First-principles data

Calculations on Ta3MoGa2C2 (space group P3m1) with DFT-r2SCAN yield a N_5d(E_F) of Ta in states/(eV·Ta atom) of 0.55, a N_4d(E_F) of Mo in states/(eV·Mo atom) of 0.79, a N_4s(E_F) of Ga in states/(eV·Ga atom) of 0.049, a N_4p(E_F) of Ga in states/(eV·Ga atom) of 0.14 and a N_2p(E_F) of C in states/(eV·C atom) of 0.095.
Calculations on Pt2TiMgSr (space group I-4m2) with DFT-r2SCAN yield a mean interband ε″ (800–2500 nm) of 30.